Simulation summary

We ran r2SCAN on Ir4Nb3Ta in Pmma and found that its resistivity–mean free path product along the worst axis is 10.6 ×10⁻¹⁶ Ω m².

We ran r2SCAN on Ta2VCo9 in P4/mmm and found that its mean imaginary part of the interband dielectric function from 800 to 2500 nm is 31.

When AlC4LiN8Sr2 in C2/c is calculated with r2SCAN (remark: elastically unstable), the elastic stiffness C44 is 1.3 GPa, the elastic stiffness C55 is 24.9 GPa, the elastic stiffness C66 is 1.6 GPa, the elastic stiffness C15 is 3.2 GPa, the elastic stiffness C25 is 9.3 GPa and the elastic stiffness C35 is 4.8 GPa.

We ran r2SCAN on Gd3Co2Ge3 in Cmcm and found that its nearest-neighbour Co–Ge distance is 2.40 angstrom and its nearest-neighbour Gd–Ge distance is 2.96 angstrom.

We ran r2SCAN on C2Hf4MgSn in P-6m2 and found that its Bader partial charge averaged over Mg sites is 1.14 e, its Bader partial charge averaged over Hf sites is 1.11 e, its Bader partial charge averaged over Sn sites is -0.97 e and its Bader partial charge averaged over C sites is -2.30 e.

When Au5Ba3 in Cmcm is calculated with r2SCAN, the number of 5p electrons per barium atom in filled states is 6.0, the Ba 5p-band center vs. EF (occupied states) is -14.13 eV, the number of 5d electrons per gold atom in filled states is 9.8 and the Au 5d-band center vs. EF (occupied states) is -4.47 eV.

We ran r2SCAN+rVV10 on BSeTa in R-3m and found that its number of 5d electrons per tantalum atom in filled states is 4.0, its number of 2p electrons per boron atom in filled states is 2.5, its number of 4p electrons per selenium atom in filled states is 4.2 and its Se 4p-band center vs. EF (occupied states) is -3.69 eV.

When BrClNi in Pmn2_1 is calculated with r2SCAN+U+rVV10, the net magnetization is 0.0 Bohr magnetons per atom.

We ran r2SCAN on Ca2GePt4Sb3 in P-4m2 and found that its hyperbolic window width is 0.00 eV and its mean imaginary part of the interband dielectric function from 800 to 2500 nm is 28.

When CuS4TaV in Imma is calculated with r2SCAN, the abs(m_spin) on V (SOC) is 1.93 μ_B.

When NdO6Pr2Rb3 in C2/m is calculated with r2SCAN, the ⟨V_Bader⟩(Rb) is 24.7 Å³, the ⟨V_Bader⟩(Pr) is 18.1 Å³, the ⟨V_Bader⟩(Nd) is 17.4 Å³ and the ⟨V_Bader⟩(O) is 17.0 Å³.

When MnMo4Si3 in I4/mcm is calculated with r2SCAN, the net magnetization is 0.0 Bohr magnetons per atom.

When Al10PrRu2 in Cmcm is calculated with r2SCAN, the plasma frequency ωp is 2.20 eV, the vF,rms is 3.77 ×10⁵ m/s, the resistivity–mean free path product (ρλ) is 41.8 ×10⁻¹⁶ Ω m², the lowest free-carrier plasma energy is 2.04 eV, the highest plasma frequency ωp in any direction is 2.28 eV and the product of resistivity and electron mean free path along the most favourable axis is 38.8 ×10⁻¹⁶ Ω m².

When Mg6InSn in P4/mmm is calculated with r2SCAN, the nearest-neighbour Mg–In distance is 3.15 angstrom, the smallest magnesium–magnesium separation d_min is 3.15 angstrom and the nearest-neighbour Mg–Sn distance is 3.15 angstrom.

When CSV2 in R-3m is calculated with r2SCAN, the enthalpy of formation is -0.8 eV atom⁻¹.

When Fe6Sn6Ti in P6/mmm is calculated with r2SCAN, the total DOS at the Fermi energy calculated with SOC is 0.20 per eV per atom.

We ran r2SCAN on N7RaSi4Yb in P6_3mc and found that its average volume per atom is 12 Å³/atom.

When Ca2CuGa7 in P4mm is calculated with r2SCAN, the calculated VBM–CBM gap is 0.0 eV.

We ran r2SCAN+U shifted to the HSE06 gap on F6FeGaLi in P4_2nm and found that its RI at 589 nm (polarization ⊥ c) is 1.49 and its refractive index nc at 589 nm is 1.51.

When GeRu2Zr in Fm-3m is calculated with r2SCAN+SOC, the SOC-induced split-off energy of the valence band is 0.085 eV, the valence-band spin splitting is 0.00 meV, the linear-in-k valence-band spin-splitting parameter is 0.00 eV Å, the spin splitting of the conduction band is 0.00 meV and the spin-splitting strength α in the conduction band is 0.00 eV Å.

We ran r2SCAN+U on Cr2F8Mo in C2/m and found that its plasma frequency ωp is 1.77 eV, its vF,rms is 4.02 ×10⁵ m/s, its resistivity–mean free path product (ρλ) is 62.7 ×10⁻¹⁶ Ω m², its lowest free-carrier plasma energy is 0.08 eV, its highest plasma frequency ωp in any direction is 3.07 eV and its product of resistivity and electron mean free path along the most favourable axis is 21.0 ×10⁻¹⁶ Ω m².

When AuFe2Rh in P4/mmm is calculated with r2SCAN, the plasma frequency ωp is 6.06 eV, the vF,rms is 5.69 ×10⁵ m/s, the resistivity–mean free path product (ρλ) is 9.20 ×10⁻¹⁶ Ω m², the lowest free-carrier plasma energy is 5.94 eV, the highest plasma frequency ωp in any direction is 6.30 eV and the product of resistivity and electron mean free path along the most favourable axis is 8.91 ×10⁻¹⁶ Ω m².

When CoSbY2 in P2_1/m is calculated with r2SCAN, the number of 5p electrons per antimony atom in filled states is 3.9 and the Sb 5p-band center vs. EF (occupied states) is -3.14 eV.

We ran r2SCAN shifted to the HSE06 gap on Na3PdRh3S8 in R-3m and found that its calculated offset of the absorption onset above the band gap is 0.04 eV, its E_onset (direct absorption, α = 10/μm) is 1.84 eV, its 589 nm absorption coefficient due to k-conserving transitions is 11 per μm and its ideal PCE at 0.5 μm absorber thickness (direct transitions only) is 30.7 %.

When AsPSb2Th4 in P2/m is calculated with r2SCAN+rVV10, the ⟨V_Bader⟩(Th) is 24.4 Å³, the ⟨V_Bader⟩(Sb) is 37.6 Å³, the ⟨V_Bader⟩(As) is 30.0 Å³ and the ⟨V_Bader⟩(P) is 28.2 Å³.

We ran r2SCAN on AgLa2PdZn4 in Amm2 and found that its R at λ = 450 nm is 53 %, its R at λ = 550 nm is 60 %, its R at λ = 633 nm is 56 % and its R at λ = 650 nm is 57 %.

We ran r2SCAN+rVV10 on Ca9N2Sb3 in P-3m1 and found that its number of interstitial electrons per formula unit is 0.93.

We ran r2SCAN on Nb2Si in Pnma and found that its partial DOS of Nb 4d states at EF per eV and Nb atom is 0.47 and its partial DOS of Si 3p states at EF per eV and Si atom is 0.062.

We ran r2SCAN on Rh9Si5Y4 in R-3m and found that its CIELAB lightness is 83, its CIE a* is -4, its CIELAB b* is 12 and its chroma C* is 13.

We ran r2SCAN+rVV10 on VTe3 in P21/m and found that its average volume per atom is 28 Å³/atom.

When BaCo2Fe6O24Sr7 in Amm2 is calculated with r2SCAN+U, the absolute value of the nuclear quadrupole coupling constant of cobalt is 173 MHz and the highest zero-field quadrupole resonance frequency of the Co nuclei is 37.0 MHz.

We ran r2SCAN+rVV10 on As3BiP2Y6 in C2/m and found that its number of 4d electrons per yttrium atom in filled states is 1.9, its number of 6s electrons per bismuth atom in filled states is 1.5, its Bi 6s-band center vs. EF (occupied states) is -10.69 eV, its number of 6p electrons per bismuth atom in filled states is 3.8, its Bi 6p-band center vs. EF (occupied states) is -2.02 eV and its number of 4s electrons per arsenic atom in filled states is 1.5.